Simulation summary

| formula | system | theory | remark | result |
|---|---|---|---|---|
| extra O atom at an interstitial site near the amorphous SiO₂/amorphous InGaZnO₄ interface | 1.2 Å into the amorphous InGaZnO4 from interface 1, bonded to 1 In + 1 O at charge +2, bonded to 2 Ga + 1 In at charge -2 | DFT-r2SCAN | one site in one model; the glass itself may hold the carrier; includes a wider rearrangement of the stack; not converged with the cell's size; the same calculation in HSE06 missed its lab check | transition level above valence band of amorphous InGaZnO4 (+2/+1) 0.31 eV |
| carbon substituting for oxygen together with added fluorine near the amorphous Al₂O₃/amorphous InGaZnO₄ interface | 1.2 Å into the a-InGaZnO₄ from interface 1 | HISS | one site in one model; one charge is only metastable; the glass itself may hold the carrier; the defect moves or rebonds away from this site; includes a wider rearrangement of the stack; its depth differs with its charge; the same calculation in HSE06 missed its lab check | transition level above valence band of amorphous InGaZnO4 (+1/0) 3.60 eV |